| formula | case | functional | remark | result |
|---|---|---|---|---|
| P21/c HfO<sub>2</sub> with 6.25% of the cations replaced by In, charge-balanced by O vacancies at 1.56% site concentration | epitaxially strained to the (111) plane of the polar phase at 0% biaxial strain, in its own lowest-energy orientation, single Hf<sub>30</sub>In<sub>2</sub>O<sub>63</sub> SQS | r2SCAN+rVV10 | the monoclinic phase is strongly distorted | Born effective charge Z* of In (average) 3.49 e; Born effective charge Z* of Hf (average) 5.17 e; Born effective charge Z* of O (average) -2.57 e |
| polar orthorhombic (Pca21) HfO2 with In on 3.12% of the cation sites and Nb on 3.12% of the cation sites | stress-free, one quasi-random Hf30InNbO64 cell | r2SCAN+rVV10 | - | Born effective charge Z* of In (average) 3.69 e; Born effective charge Z* of Hf (average) 5.21 e; Born effective charge Z* of Nb (average) 6.16 e; Born effective charge Z* of O (average) -2.60 e |
| P21/c ZrO<sub>2</sub> with 6.25% of the cations replaced by In, charge-balanced by O vacancies at 1.56% site concentration | epitaxially strained to the (001) plane of the polar phase at -2% biaxial strain, in its own lowest-energy orientation, single Zr<sub>30</sub>In<sub>2</sub>O<sub>63</sub> SQS | r2SCAN+rVV10 | - | Born effective charge Z* of In (average) 3.55 e; Born effective charge Z* of Zr (average) 5.28 e; Born effective charge Z* of O (average) -2.63 e |